DFT results

crystal, case, functional, remark, result
α-cristobalite SiO2(101) with 4.9 single silanols per nm², "reaction O-SnMe(NMe2)2* + O3 → O-Sn(NMe2)2(OOOMe)* (oxidant's insertion; following O-H* + SnMe(NMe2)3 → O-SnMe(NMe2)2* + HNMe2; the grafted Sn is bonded to one O of the surface), 1.63 nm² cell", transition-state theory on RPBE//r²SCAN+rVV10, not checked against measurements; a spin crossing wasn't calculated; a structure isn't fully relaxed; its electronic state is in doubt; one determinant describes ozone poorly; the surface has already gained unpaired spins, log10 of the rate constant in s⁻¹ from the adsorbed state at 100 °C -0.1; log10 of the rate constant in s⁻¹ from the adsorbed state at 200 °C 2.6; log10 of the rate constant in s⁻¹ from the adsorbed state at 300 °C 4.4
otherwise adsorbate-free Si(001)-(2×1), "reaction SiCl2* → SiCl* + Cl* (decomposition of an adsorbed fragment; the group's Cl moves to a surface Si atom that is bonded to its site) bridging neighbouring atoms of two dimers in one row (Si and Si), lateral cell area of 2.36 nm²", transition-state theory on rev-vdW-DF2//r²SCAN+rVV10, "r2SCAN+rVV10 missed its lab check on barriers; a state with two lone dangling bonds may have a lower, spin-polarized form", "decadic logarithm of the kinetic constant for passing over the barrier, k in s⁻¹, at 400 °C 10.5; decadic logarithm of the kinetic constant for passing over the barrier, k in s⁻¹, at 600 °C 11.0; decadic logarithm of the kinetic constant for passing over the barrier, k in s⁻¹, at 800 °C 11.2; decadic logarithm of the kinetic constant for passing over the barrier, k in s⁻¹, at 1000 °C 11.4"